First-principles data

Crystal; Case; Functional; Remark; Core-level In 3d5/2 binding energy (from the vacuum level of the adsorbate-free surface, calibrated to one measured line) [eV]
bare InP(110); "surface In atom (bonded to 3 P, and to O of the adsorbate; 0.4 Å below the adsorbate-free surface's top heavy atom) beside intact adsorbed hexafluoroacetylacetone (enol), coverage 0.68 per nm²"; HSE06 ΔSCF on r²SCAN+rVV10 geometries; "its lab check passed, but had no case like this; its calibration, in a metal, may not carry over"; 448.97
surface-fluorinated bixbyite In₂O₃(111) (3.4 F_br/nm²); "surface In atom (bonded to 5 O, and to Cl of the adsorbate; 1.3 Å below the adsorbate-free surface's top heavy atom) beside reacted SiMe3Cl (split into C3H9FSi (with F from the slab, with no bond to the surface) and Cl (on In)), coverage 0.56 per nm²"; r²SCAN ΔSCF on r²SCAN+rVV10 geometries; "its lab check passed, but had no case like this; its calibration, in a metal, may not carry over; other products may be lower"; 450.06
amorphous InGaZnO₄ with 6.9 OH groups/nm²; "surface In atom (bonded to 4 O; 4.3 Å below the adsorbate-free surface's top heavy atom) beside the adsorbed product of the step O-H* + O-AlMe(OiPr)* → (O)2Al(OiPr)* + CH4 (earlier: AlMe2(OiPr) monomer binds at O-H and loses Me as CH4), coverage 0.86 per nm²"; PBEsol ΔSCF on r²SCAN+rVV10 geometries; "its lab check passed, but had no case like this; one small patch, and a learned potential made the glass; the surface is metastable, as it has a lower form; its calibration, in a metal, may not carry over; the product may have lower forms"; 448.76
clean (110)-oriented InAs surface; "surface In atom (bonded to 3 As, and to N of the adsorbate; 0.3 Å below the adsorbate-free surface's top heavy atom; one of 2 alike) beside the adsorbed product of the step N2H4 → NHNH2* + H* (N2H4 dissociates at a bond to H), coverage 0.64 per nm²"; PBEsol ΔSCF on r²SCAN+rVV10 geometries; "its lab check passed, but had no case like this; its calibration, in a metal, may not carry over; the product may have lower forms"; 448.88